Simulation summary

monoclinic ZrO2 [P21/c], Mn on Zr's site, charge +1, spin 2, about C1 symmetry, nucleus: Zr with 7 O at 2.04 to 2.28 Å, 3.14 Å from the atom with the most spin by HSE06 (remark: hardly checked against measurements for such a metal; the isotropic part is numerically unsure by about 3 MHz; the isotropic part lacks core polarization) → ⁹¹Zr isotropic hyperfine coupling constant -3.49 MHz